1. VFeCoZn [F-43m, cubic]: DFT-r2SCAN imaginary part of the interband dielectric function at 3 eV 21, imaginary part of the interband dielectric function at 5 eV 7.6
2. Sr3Mn2MoO9 [P-3m1]: r²SCAN+U (remark: metallic, and in good metals electrons carry most of the heat) Pugh's ratio B/G 1.84, longitudinal wave speed c_L 6.99 km/s, transverse sound velocity 3.93 km/s, Debye-averaged speed of sound 4.37 km/s, T_Debye 565 K, amorphous limit of the lattice thermal conductivity 1.6 W/m·K
3. Sc6Ga2C [Fm-3m, cubic]: DFT-r2SCAN imaginary part of the interband dielectric function at 3 eV 15, imaginary part of the interband dielectric function at 5 eV 11
4. Zr2Ni2Cu [Immm]: DFT-r2SCAN Bader volume averaged over Zr sites 14.8 Å3, Bader volume averaged over Ni sites 16.2 Å3, Bader volume averaged over Cu sites 15.2 Å3
5. Ca3Zn4Si4 [Immm]: DFT-r2SCAN formation enthalpy -0.45 eV per atom
6. Li3Ni2(CO3)4 [P1, triclinic]: r²SCAN+U formation enthalpy -1.63 eV per atom
7. CaAuF6 [P-1, triclinic]: DFT-r2SCAN compression modulus 41 GPa
8. BaSrSb [F-43m, cubic]: r²SCAN+rVV10 Bader volume averaged over Ba sites 34.5 Å3, Bader volume averaged over Sr sites 26.3 Å3, Bader volume averaged over Sb sites 67.5 Å3
9. Cs3NpF7 [Cm, monoclinic]: DFT-r2SCAN magnitude of the Np spin magnetic moment with spin-orbit coupling 2.47 Bohr magnetons
10. LaY2Bi2 [P4/mbm, tetragonal]: r²SCAN+rVV10 N(E_F) including spin-orbit coupling 0.39 per eV per atom
11. Ni3Pd12Zn [P4/mmm]: DFT-r2SCAN magnetization 0.32 T, DOS spin polarization at E_F -53 %
12. Li5CmO5 [C2/m]: DFT-r2SCAN V/N 10.9 A^3/atom
13. Ca4PtGe3 [Pmm2, orthorhombic]: DFT-r2SCAN optical reflectivity R at 450 nm 42 %, optical reflectivity R at 550 nm 44 %, optical reflectivity R at 633 nm 39 %, optical reflectivity R at 650 nm 39 %
14. BaCuSbSe3 [P21/m, monoclinic]: r²SCAN+rVV10 shifted to the HSE06 gap refractive index at 589 nm for light polarized at 31° to a 3.41, index of refraction along b at a wavelength of 589 nm 3.78, RI at 589 nm (46° from the c axis) 3.86
15. LaAu4Si2 [Cmmm, orthorhombic]: DFT-r2SCAN calculated E_gap with SO coupling 0.00 eV
16. MgTiPdAu [F-43m, cubic]: DFT-r2SCAN Fermi-level DOS projected onto Ti 3d orbitals (per eV per Ti atom) 1.96, Fermi-level DOS projected onto Pd 4d orbitals (per eV per Pd atom) 0.30, Fermi-level DOS projected onto Au 5d orbitals (per eV per Au atom) 0.15